First-principles data

## Zr<sub>2</sub>BiKO<sub>6</sub> in Pmm2, No. 25, +1.2% strain applied along the [010] axis
PBE results
strain energy: 0.945 meV per atom
uniaxial stress (+ tensile, − compressive): 1.822 GPa

## Cu<sub>3</sub>Co in Pmmm, No. 47, (001)-plane biaxial strain: +3%
PBEsol results
remark: doubtful
strain energy: 19.41 meV per atom

## ScTaO4 in Cmmm, +1.6% biaxial strain in the (001) plane, other dimensions held
PBEsol results
strain energy: 7.303 meV per atom
mean in-plane stress σ<sub>∥</sub> (positive = tensile): 6.404 GPa

## hexagonal As1 Br2 Rb1 Sn2 in #187, +1.5% shear deformation between [1-100] and [11-20]
PET-OMAD-S (machine-learned potential) results
strain energy: 0.144 meV per atom
shearing stress: 0.104 GPa

## W<sub>3</sub>GeSi<sub>5</sub> in Imm2, No. 44, (001)-plane biaxial strain: -1.6%
PET-MAD-S 1.6 (machine-learned potential) results
strain energy: 10.10 meV per atom
mean in-plane stress σ<sub>∥</sub> (positive = tensile): -7.769 GPa

## epsilon-Ag3Sn in Pmmn, -0.75% biaxial strain in the (001) plane
PBE results
remark: doubtful
strain energy: 0.664 meV per atom

## L10 CuAu, +1% (001) biaxial strain, out-of-plane dimension fixed
EAM (force field) results
strain energy: 3.609 meV per atom
mean in-plane stress σ<sub>∥</sub> (positive = tensile): 3.957 GPa

## NbTaMgO<sub>6</sub> in P4<sub>2</sub>nm, No. 102, (001)-plane biaxial strain: +0.75%
MACE-MPA-0+D3(BJ) (machine-learned potential) results
strain energy: 1.261 meV per atom
mean in-plane stress σ<sub>∥</sub> (positive = tensile): 2.296 GPa

## AlB<sub>7</sub>N<sub>8</sub> in Cmm2, No. 35, -3% strain applied along the [001] axis
PET-OMat-S+D3(BJ) (machine-learned potential) results
strain energy: 18.31 meV per atom
uniaxial stress (+ tensile, − compressive): -20.96 GPa

## Ti<sub>3</sub>ZnLa<sub>2</sub>O<sub>10</sub> in I-4m2, No. 119, (110)-plane biaxial strain: +1.6%
PBE results
strain energy: 4.384 meV per atom
mean in-plane stress σ<sub>∥</sub> (positive = tensile): 3.664 GPa

## MoZrN<sub>2</sub> in R-3m, No. 166, (0001)-plane biaxial strain: -1.5%
PET-MAD-S 1.6 (machine-learned potential) results
strain energy: 4.804 meV per atom
mean in-plane stress σ<sub>∥</sub> (positive = tensile): -4.389 GPa

## H<sub>2</sub>TeO<sub>4</sub> in P2<sub>1</sub>2<sub>1</sub>2<sub>1</sub>, No. 19, (001)-plane biaxial strain: -1.5%
MACE-MPA-0+D3(BJ) (machine-learned potential) results
strain energy: 0.721 meV per atom
mean in-plane stress σ<sub>∥</sub> (positive = tensile): -0.660 GPa